compound  system  functional  remark  segregation-induced change in GB specific resistance [fΩ m²]  resistance–area product (RA) [fΩ m²]  mean reflection coefficient for electrons [%]  Landauer conductance per unit cross-sectional area [×10¹⁵ S/m²]
Cl-decorated Σ9 (114)[1-10] symmetric tilt grain boundary in bcc Mo  interstitial solute, areal density 4.75 nm⁻²  PBEsol + Landauer transport  the same calculation in r2SCAN missed its lab check on pure metals' clean boundaries; the solute changed the boundary's structure  0.25  1.09  58.0  0.5316